Simulation summary

formula  symmetry  method  result
Cs2IBr7  I4/mmm  r2SCAN+rVV10  nearest-neighbour Br–Br distance 2.55 Å; distance between the nearest iodine and bromine atoms 2.69 Å; distance between the nearest cesium and bromine atoms 4.16 Å
Pb5Cu2(CO3)(SO4)3(OH)6  Pmn21  r2SCAN+U+rVV10  distance between the nearest hydrogen and oxygen atoms 0.97 Å; distance between the nearest carbon and oxygen atoms 1.28 Å; distance between the nearest sulfur and oxygen atoms 1.48 Å; distance between the nearest copper and oxygen atoms 1.96 Å; distance between the nearest lead and oxygen atoms 2.36 Å
Li3MnSc2S6  C2/m  r²SCAN  distance between the nearest manganese and sulfur atoms 2.38 Å; distance between the nearest scandium and sulfur atoms 2.55 Å; distance between the nearest lithium and sulfur atoms 2.59 Å
LaV2Ge2  I4/mmm  r²SCAN  distance between the nearest vanadium and germanium atoms 2.57 Å; distance between the nearest lanthanum and germanium atoms 3.18 Å
La4Ru2Pt  Cc  r²SCAN  distance between the nearest lanthanum and ruthenium atoms 2.49 Å; distance between the nearest lanthanum and platinum atoms 2.96 Å
La2TiNbN5  Cmc21  r²SCAN  distance between the nearest titanium and nitrogen atoms 1.87 Å; distance between the nearest niobium and nitrogen atoms 1.90 Å; distance between the nearest lanthanum and nitrogen atoms 2.47 Å
LaInO3  P21/m  r²SCAN  distance between the nearest indium and oxygen atoms 2.06 Å; distance between the nearest lanthanum and oxygen atoms 2.34 Å
Sr2TmMoO6  C2/m  r2SCAN+U  distance between the nearest molybdenum and oxygen atoms 1.91 Å; distance between the nearest thulium and oxygen atoms 2.18 Å; distance between the nearest strontium and oxygen atoms 2.54 Å
(NH4)2C6O8N6  C2/m  r2SCAN+rVV10  distance between the nearest hydrogen and nitrogen atoms 1.02 Å; distance between the nearest oxygen and nitrogen atoms 1.23 Å; distance between the nearest carbon and nitrogen atoms 1.34 Å; nearest-neighbour C–C distance 1.43 Å
Sc2ZnAl  Fm-3m  r²SCAN  distance between the nearest scandium and aluminum atoms 2.91 Å; distance between the nearest scandium and zinc atoms 2.91 Å
C13H15NOS2  P21  r2SCAN+rVV10  distance between the nearest carbon and hydrogen atoms 1.08 Å; distance between the nearest carbon and oxygen atoms 1.21 Å; distance between the nearest carbon and nitrogen atoms 1.37 Å; nearest-neighbour C–C distance 1.39 Å; distance between the nearest carbon and sulfur atoms 1.66 Å
Ni7Rh3  C2/m  r²SCAN  nearest-neighbour Ni–Ni distance 2.50 Å; distance between the nearest nickel and rhodium atoms 2.50 Å
K3AgSn3Se8  P4/nbm  r2SCAN+rVV10  distance between the nearest tin and selenium atoms 2.50 Å; distance between the nearest silver and selenium atoms 2.77 Å; distance between the nearest potassium and selenium atoms 3.31 Å
K5Np3O12  P-62m  r²SCAN  distance between the nearest neptunium and oxygen atoms 1.87 Å; distance between the nearest potassium and oxygen atoms 2.71 Å
Sr3Co4Ge4  I-43m  r²SCAN  distance between the nearest cobalt and germanium atoms 2.37 Å; distance between the nearest strontium and germanium atoms 3.07 Å
Mg2Pd3In  P-3m1  r²SCAN  distance between the nearest magnesium and palladium atoms 2.72 Å; distance between the nearest palladium and indium atoms 2.77 Å
Y3PdZn8  R3m  r²SCAN  nearest-neighbour Zn–Zn distance 2.61 Å; distance between the nearest yttrium and palladium atoms 2.93 Å; distance between the nearest yttrium and zinc atoms 3.01 Å
YAgHfS4  Imma  r²SCAN  distance between the nearest hafnium and sulfur atoms 2.53 Å; distance between the nearest silver and sulfur atoms 2.54 Å; distance between the nearest yttrium and sulfur atoms 2.71 Å
CoIr2  Pnma  r²SCAN  distance between the nearest cobalt and iridium atoms 2.61 Å; nearest-neighbour Ir–Ir distance 2.63 Å
Ba3Sr3Zn2In  P-62m  r²SCAN  distance between the nearest strontium and zinc atoms 3.25 Å; distance between the nearest barium and indium atoms 3.59 Å
PbAl2Cl8  C2/c  r2SCAN+rVV10  distance between the nearest aluminum and chlorine atoms 2.09 Å; distance between the nearest lead and chlorine atoms 2.90 Å
C14H14Br2O2Se  P-1  r2SCAN+rVV10  distance between the nearest carbon and hydrogen atoms 1.08 Å; distance between the nearest carbon and oxygen atoms 1.34 Å; nearest-neighbour C–C distance 1.38 Å; distance between the nearest carbon and selenium atoms 1.92 Å; distance between the nearest selenium and bromine atoms 2.60 Å
Co3IrSb12  R-3  r²SCAN  distance between the nearest cobalt and antimony atoms 2.51 Å; distance between the nearest iridium and antimony atoms 2.62 Å
SnSeS  C2/m  r2SCAN+rVV10  distance between the nearest tin and sulfur atoms 2.57 Å; distance between the nearest tin and selenium atoms 2.70 Å
HfTi4Nb2  R-3m  r²SCAN  distance between the nearest titanium and niobium atoms 2.78 Å; nearest-neighbour Ti–Ti distance 2.85 Å; distance between the nearest hafnium and titanium atoms 2.88 Å
TaMo2  I4/mmm  r²SCAN  nearest-neighbour Mo–Mo distance 2.72 Å; distance between the nearest tantalum and molybdenum atoms 2.79 Å
Ca2Ni4SnSb3  P-4m2  r²SCAN  distance between the nearest nickel and antimony atoms 2.49 Å; distance between the nearest nickel and tin atoms 2.56 Å; distance between the nearest calcium and nickel atoms 3.28 Å
La3Al2Ge4  C2/m  r²SCAN  distance between the nearest aluminum and germanium atoms 2.48 Å; distance between the nearest lanthanum and germanium atoms 3.22 Å; distance between the nearest lanthanum and aluminum atoms 3.23 Å
YScMg6  P-6m2  r²SCAN  nearest-neighbour Mg–Mg distance 3.17 Å; distance between the nearest scandium and magnesium atoms 3.19 Å; distance between the nearest yttrium and magnesium atoms 3.22 Å
Cs2KAlCl6  Fm-3m  r2SCAN+rVV10  distance between the nearest aluminum and chlorine atoms 2.33 Å; distance between the nearest potassium and chlorine atoms 2.94 Å; distance between the nearest cesium and chlorine atoms 3.74 Å
MgAgZnGa2  Cmcm  r²SCAN  distance between the nearest zinc and gallium atoms 2.60 Å; distance between the nearest silver and zinc atoms 2.66 Å; distance between the nearest magnesium and zinc atoms 2.72 Å
Cs2Ho2PuSe6  C2/m  r2SCAN+rVV10  distance between the nearest plutonium and selenium atoms 2.83 Å; distance between the nearest holmium and selenium atoms 2.85 Å; distance between the nearest cesium and selenium atoms 3.59 Å